| Formula | Space group | Theory | Remark | Volume per atom [A^3/atom] |
|---|---|---|---|---|
| tetragonal Mn2FeNi2CoAl2 | P-4m2 | DFT-r2SCAN | doubtful: the cells may be in different spin or electronic states, so their differences needn't come from the stated change | 12 |
| orthorhombic Sc2MnNi3 | Cmmm | DFT-PBEsol | - | 14 |